DFT results

| crystal | symmetry | case | theory | calculated energy band gap [eV] |
|---|---|---|---|---|
| NiBa4AsO8 | Cmmm | same cell size and shape as Ba4NiSbO8 | PBEsol | 0.0 |
| ordered Ta1.5Nb0.5O5 | Cm | ε_biax = -0.8% in the (001) plane | HSE06 | 3.5 |